DFT results

cubic CdSe (Fm-3m), (110) in-plane biaxial strain of +1.2% by PET-MAD-S 1.6 (machine-learned potential) -> E_strain 1.994 meV atom⁻¹, mean in-plane stress (negative in compression) 1.222 GPa
rhombohedral MgCdZn3S5 (R3m), under biaxial strain of +2% in the (0001) plane, other dimensions fixed by r2SCAN+D4 -> E_strain 8.217 meV atom⁻¹, mean in-plane stress (negative in compression) 3.002 GPa
ilmenite-type NaNbO3 (R-3), (0001) in-plane biaxial strain of +1% by GGA-PBEsol -> E_strain 2.255 meV atom⁻¹, mean in-plane stress (negative in compression) 2.792 GPa
rhombohedral Ga7P3As2Sb2 (R3m), +3.6% shear deformation between [11-20] and [0001] by PET-OMat-S (machine-learned potential) -> E_strain 3.188 meV atom⁻¹, shear stress 1.169 GPa
thortveitite (Sc2Si2O7), under biaxial strain of +3% in the (100) plane, other dimensions fixed by LDA -> E_strain 21.73 meV atom⁻¹, mean in-plane stress (negative in compression) 10.31 GPa
hexagonal ZnTe (P6422), +0.75% [0001] uniaxial strain by r²SCAN -> E_strain 0.330 meV atom⁻¹, uniaxial normal stress (compression negative) 0.552 GPa
InAl2B2N5 (Imm2), -3% uniaxial strain along [001] by r²SCAN -> E_strain 8.964 meV atom⁻¹, uniaxial normal stress (compression negative) -10.06 GPa
GeSi7 (Cm), -2.4% biaxial strain in the (001) plane, other dimensions held by GGA-PBEsol -> E_strain 17.14 meV atom⁻¹, mean in-plane stress (negative in compression) -5.857 GPa
tetragonal Cs2K2Mg4SbAs3 (I4mm), (001) in-plane biaxial strain of +0.75% by GGA-PBEsol -> E_strain 0.531 meV atom⁻¹, mean in-plane stress (negative in compression) 0.375 GPa
monoclinic Cu2CdSiS2Te2 (C2), -2% [001] uniaxial strain by PET-OMat-S (machine-learned potential) -> E_strain 1.307 meV atom⁻¹, uniaxial normal stress (compression negative) -0.858 GPa
cubic GaNbO4 (F-43m), -0.75% [110] uniaxial strain by LAK -> E_strain 0.373 meV atom⁻¹, uniaxial normal stress (compression negative) -0.463 GPa
Cs3Rb2CuSb2 (R-3m), +1.5% shear strain between [0001] and [11-20] by rev-vdW-DF2 -> E_strain 0.130 meV atom⁻¹, shear stress 0.064 GPa
ilmenite-type ZnTiO3 (R-3), +2.25% uniaxial strain along [0001], other dimensions held by MS-B86bl -> E_strain 4.527 meV atom⁻¹, uniaxial normal stress (compression negative) 5.662 GPa
Ba2HfS2Se2 (I4/mmm), +2.4% biaxial strain in the (001) plane, other dimensions held by SG4 -> E_strain 14.56 meV atom⁻¹, mean in-plane stress (negative in compression) 3.344 GPa
orthorhombic AgCNS (Pnnm), (001) in-plane biaxial strain of -1.5% by MACE-MPA-0 (machine-learned potential) -> E_strain 0.993 meV atom⁻¹, mean in-plane stress (negative in compression) -0.491 GPa
orthorhombic CsBi2F7 (Cmmm), +0.75% [001] uniaxial strain by optB88-vdW -> E_strain 0.443 meV atom⁻¹, uniaxial normal stress (compression negative) 0.935 GPa
AlBP2 (Pmn21), +2.4% uniaxial strain along [001], other dimensions held by r²SCAN -> E_strain 6.418 meV atom⁻¹, uniaxial normal stress (compression negative) 5.447 GPa
monoclinic SrO2 (C2/c), (001) in-plane biaxial strain of -1.5% by r²SCAN -> E_strain 3.290 meV atom⁻¹, mean in-plane stress (negative in compression) -2.139 GPa
Zn2STe (P3m1), -1.5% uniaxial strain along [0001] by N12 -> E_strain 2.003 meV atom⁻¹, uniaxial normal stress (compression negative) -1.599 GPa
tetragonal Ba2ScO3F (P4/nmm), -0.8% [001] uniaxial strain by r2SCAN+SOC -> E_strain 0.346 meV atom⁻¹, uniaxial normal stress (compression negative) -0.845 GPa
rhombohedral CsBrF6 (R-3m), (11-20) in-plane biaxial strain of +1.5% by r2SCAN+D4 -> E_strain 0.626 meV atom⁻¹, mean in-plane stress (negative in compression) 0.350 GPa
NbRhSn (F-43m), -0.75% uniaxial strain along [111] by PET-MAD-S 1.6 (machine-learned potential) -> E_strain 0.495 meV atom⁻¹, uniaxial normal stress (compression negative) -1.115 GPa
tetragonal ordered PbSe0.5Te0.5 (P4/nmm), (001) in-plane biaxial strain of +1.6% by SOGGA -> E_strain 6.569 meV atom⁻¹, mean in-plane stress (negative in compression) 2.080 GPa
rhombohedral Ga2Al2P3Sb (R3m), +6.75% shear deformation between [0001] and [1-100] by GFN1-xTB (tight binding) -> E_strain 9.376 meV atom⁻¹, shear stress 1.999 GPa